Computed values

When a (101̄0)-oriented hcp Y surface (6.2 Å thick film) is calculated with DFT (PBEsol), the electronic DOS in a window of about ±0.2 eV centered on the Fermi energy is 1.516 states/eV per atom.
We ran DFT (r2SCAN) on a (010)-oriented monoclinic Sc₂Nb₂AuAg surface (Cm) (9.1 Å thick film) and found that its electronic DOS in a window of about ±0.2 eV centered on the Fermi energy is 0.799 states/eV per atom.
When a (100)-oriented tetragonal CaFeCoAs₂ surface (I4̄m2) (3.9 Å thick film) is calculated with DFT (PBE) (remark: doubtful), the electronic DOS in a window of about ±0.2 eV centered on the Fermi energy is 1.208 states/eV per atom.
When tetragonal ordered In₀.₇₅Ga₀.₂₅Bi (I4̄2m) is calculated with optB88-vdW, the electronic DOS in a window of about ±0.2 eV centered on the Fermi energy is 0.274 states/eV per atom.